{"compound": "NiPd4Ti3Si8", "space_group": "Pm", "method": "LAK", "remark": "doubtful: it includes the strain energy of another functional's geometry", "formation energy [eV/atom]": -0.32}
{"compound": "PtV3Si4", "space_group": "Pm", "method": "r2SCAN meta-GGA", "remark": "doubtful: it includes the strain energy of another functional's geometry", "formation energy [eV/atom]": -0.31}
{"compound": "Cu2Hg", "space_group": "P-3m1", "method": "LAK", "remark": "doubtful: it includes the strain energy of another functional's geometry", "formation energy [eV/atom]": 0.43}
{"compound": "Ga2In4PSb5", "space_group": "P3m1", "method": "vdW-DF-C09", "formation energy [eV/atom]": -0.05}
{"compound": "TaAlO4", "space_group": "P-4m2", "method": "WC", "remark": "doubtful: it includes the strain energy of another functional's geometry", "formation energy [eV/atom]": -2.87}
{"compound": "Ga2CoFe3V2", "space_group": "R3m", "method": "DFT (PBEsol)", "formation energy [eV/atom]": -0.35}
{"compound": "AuCuCoSn", "space_group": "P3m1", "method": "DFT-LDA", "formation energy [eV/atom]": 0.15}
{"compound": "Sc2InAlN4", "space_group": "R-3m", "system": "R-3m order with 20% unlike pairs", "method": "DFT (PBE)", "formation energy [eV/atom]": -1.30}
{"compound": "Li4AgCuAs2", "space_group": "R3m", "method": "PBE+D3(BJ)", "remark": "doubtful: it includes the strain energy of another functional's geometry", "formation energy [eV/atom]": -0.51}
{"compound": "Cu2IrAg", "space_group": "C2/m", "method": "SevenNet-l3i5 (machine-learned potential)", "formation energy [eV/atom]": 0.27}
{"compound": "HfCdO3", "space_group": "R32", "method": "DFT (PBEsol)", "formation energy [eV/atom]": -2.57}
{"compound": "wurtzite SiGe", "method": "revPBE", "formation energy [eV/atom]": 0.05}
{"compound": "Pd7Ti4Ge6", "space_group": "Im-3m", "method": "DFT (PBE)", "remark": "doubtful: it includes the strain energy of another functional's geometry", "formation energy [eV/atom]": -0.48}
{"compound": "HgCd7Se6Te2", "space_group": "Amm2", "method": "r2SCAN+D3(BJ)", "remark": "doubtful: it includes the strain energy of another functional's geometry", "formation energy [eV/atom]": -0.61}
{"compound": "PdGe2", "space_group": "Cmce", "method": "revTPSS", "remark": "doubtful: it includes the strain energy of another functional's geometry", "formation energy [eV/atom]": -0.30}
{"compound": "ScAuP", "space_group": "P-62m", "method": "DFT (PBE)", "remark": "doubtful: it includes the strain energy of another functional's geometry", "formation energy [eV/atom]": -0.74}